Compound  System  Functional  Remark  Quadrupole coupling C_Q of ¹⁷O [MHz]
amorphous InGaZnO4 of low density (5.24 g/cm³)  O atom (bonded to 3 Ga; 3.87 Å from the defect) at an O vacancy (charge 0; the missing O was bonded to 2 In and 1 Ga; nearest metals In at 1.7 Å, In at 1.8 Å, Ga at 2.2 Å, Ga at 2.9 Å and In at 3.4 Å)  LAK on r²SCAN geometries  such values missed their lab check; a learned potential made the glass  4.47